DFT results

formula	space group	case	method	remark	surface energy [J/m2]
Sc6C2Bi3	I4/mmm	(101) face, 8.7 Å film	r²SCAN+SOC	doubtful: it includes the strain energy of another functional's geometry	0.99